First-principles data

Formula & Case & Theory & Remark & Ionization energy of occupied level 26, counted from the highest, degenerate levels grouped [eV] \\
\hline
gaseous SiCl3(NiPr2) & name: trichloro(diisopropylamino)silane & G0W0@ωB97X-D3(BJ)//ωB97X-D3(BJ) & not checked against measurements & 28.4 \\